First-principles data

bilayer with BiClTe on top of GaS
functional: r2SCAN+rVV10 with HSE06 band edges
remark: this method failed a lab check: barrier for holes
hole barrier from GaS into BiClTe: -0.860 eV